With r²SCAN, we obtain for B3 aluminum antimonide a calculated band gap of 1.5 eV. When AlSb (F-43m) is measured, the band gap is 1.65 eV (zincblende).

With PET-MAD-S 1.6 (machine-learned potential), we obtain for Ti5Se4 (I4/m) (-0.75% biaxial strain in the (001) plane) a strain energy E_s of 1.194 meV atom⁻¹ and a mean in-plane normal stress in the tension-positive convention of -1.429 GPa.

With GGA-PBEsol, we obtain for HfSi4C5 (I-4m2) (remark: without LO-TO splitting) an ω_max(Γ) of 862 1/cm.

Calculations on Bi6TeSe5 (P3m1) (-1.5% biaxial strain in the (0001) plane) with PBE+D3(BJ) yield a cell volume per atom of 29 Å^3/atom.

With r²SCAN, we obtain for InGaO3 (Cm) (-2.4% biaxial strain in the (010) plane) a calculated band gap of 2.2 eV. Experiment gives unstrained InGaO3 (β-Ga2O3 type, C2/m) a band gap of 3.3 eV (approximate).

Calculations on HfSi2C3 (P3m1) (on the lattice of GeSi2C3) with GGA-PBE yield an average nearest-neighbor distance of 1.768 Å and a mean Hf-site bond distance (CN = 3) of 2.006 Å.

With GGA-PBE, we obtain for fluorite calcium fluoride (+1% uniaxial strain along [001], other dimensions held) an average nearest-neighbor distance of 2.396 Å, a shortest center-to-vertex distance in the Ca coordination polyhedron of 2.396 Å and a longest Ca bond length in the first coordination shell of 2.396 Å.

Calculations on ordered Sn1.5Ge1.5N4 (R3) with PBE0 yield a calculated min. direct gap of 2.678 eV.

With GGA-PBEsol, we obtain for Pb2CdS2Se (P-3m1) a unit cell dimension a of 4.103 Å, a unit cell dimension c of 10.05 Å, a density ρ of 7.593 g/cm3 and an average nearest-neighbor distance of 2.863 Å.

With MACE-MPA-0 (machine-learned potential), we obtain for In3GaSe4 (I-42m) a formation energy per atom of -0.5 eV per atom.

With MACE-MPA-0 (machine-learned potential), we obtain for Ba2CdTeS6 (I4/m) a cell volume per atom of 27 Å^3/atom.

With revPBE+D3(BJ), we obtain for ordered In0.5Al0.5Sb (P-4m2) an elastic constant C33 of 71.29 GPa, an elastic constant C44 of 31.97 GPa, a Poisson's ratio (Hill) of 0.288, a H_V (empirical estimate) of 3.735 GPa, a longitudinal sound speed in the polycrystalline material of 4.035 km/s and an isotropic aggregate V_S of 2.201 km/s.